DFT results

We ran PBEsol on RbKCdO2 [I4mm] ((001) in-plane biaxial strain of +3%, no out-of-plane cell relaxation) and found that its average electron effective mass is 0.63 m_0. When CaLaAuGa [P4_2/mmc] is calculated with PET-OMat-S (machine-learned potential), the total energy with respect to the F-43m-ordered phase is 34.91 meV atom⁻¹. We ran PBEsol on Np2Pt2Tl [P4/mbm] (remark: not the ground state) and found that its average DOS within approximately ±0.2 eV of the Fermi level is 3.206 states/eV per atom, its spin polarization around the Fermi energy is 82.31 % and its maximum spin magnetic moment on a single atom is 3.330 Bohr magnetons. We ran r²SCAN+D3(BJ) on C24H15PF6O8S8 [P-1] and found that its E_form is -0.52 eV atom⁻¹. When La3Te4 [R-3m] (on the lattice of La3Se4) is calculated with HSE06, the average DOS within approximately ±0.2 eV of the Fermi level is 0.276 states/eV per atom. When YIrP [P-6m2] is calculated with vdW-DF2 (remark: without LO-TO splitting), the ω_max(Γ) is 301 cm^-1. We ran r2SCAN on Ta3Fe [Pm-3n] and found that its average DOS within approximately ±0.2 eV of the Fermi level is 0.696 states/eV per atom, its G_Hill is 95.58 GPa, its VRH Young's modulus is 251.6 GPa, its second-order elastic constant C11 is 445.8 GPa, its second-order elastic constant C12 is 119.5 GPa and its second-order elastic constant C44 is 65.80 GPa. We ran PBEsol+DMFT on Ni3Co [P63/mmc] (-2.4% biaxial strain in the (0001) plane) and found that its maximum PM-phase persistent d-shell moment is 1.139 Bohr magnetons, its highest instantaneous on-site magnetic moment of the d electrons is 1.693 Bohr magnetons and its mass enhancement factor is 2.393. We ran r²SCAN+rVV10 on KLiMnCl6 [P312] (remark: doubtful) and found that its hole eff. mass (directional harmonic avg.) is 4.128 m_0. We ran HSE06 on TiSe2 [Pbcn] (at the lattice parameters of PbSe2) and found that its energy at which optical absorption first reaches 10 per micrometre is 1.585 eV, its R at 589 nm is 42.30 %, its index of refraction at 589 nm is 3.824, its index of refraction at 193 nm is 0.923 and its absorption index k at 193 nm is 1.238. Measurements on unstrained TiSe2 (P-3m1) find a refractive index of 5.92. We ran WC on SnHg3Se2Te2 [Cmm2] (remark: doubtful: it relaxed to a cell whose proportions differ from the given one's by over 8%; without LO-TO splitting) and found that its ω_max(Γ) is 177 cm^-1. We ran r2SCAN on In3Al2P3Sb2 [Imm2] and found that its energy at which optical absorption first reaches 10 per micrometre is 2.298 eV, its R at 589 nm is 34.03 %, its index of refraction at 589 nm is 3.767, its absorption index k at 589 nm is 0.342, its index of refraction at 193 nm is 1.182 and its absorption index k at 193 nm is 2.357.